Simulation summary

HSE06 hybrid DFT predicts that rhombohedral Pb4SrTe5 (R-3m) (under biaxial strain of -0.8% in the (0001) plane) has a computed lowest direct band-gap energy E_dir of 1.474 eV.

GAM gives rhombohedral MgHg3S4 (R3m) (under biaxial strain of +4.5% in the (11-20) plane) (remark: doubtful: the gap is so narrow that the bands may be crossed or inverted) a computed lowest direct band-gap energy E_dir of 0.082 eV.

HSE06 hybrid DFT predicts that trigonal Mg3Zn3S4Se2 (P3m1) has a computed lowest direct band-gap energy E_dir of 3.077 eV and a harmonic mean of the directional hole effective masses of 0.484 mₑ.

HSE06 hybrid DFT gives monoclinic Tl2YBiS4 (P2/m) (with the lattice vectors of K2YBiS4) a computed lowest direct band-gap energy E_dir of 1.814 eV.